Cu4Al (space group P-3m1), (10-10) surface, 9.1 Å film by r2SCAN → surface formation energy 1.24 J/m²
TaRhNiZn (space group I-4m2), (100) surface, 3.9 Å film by r2SCAN → surface formation energy 2.28 J/m²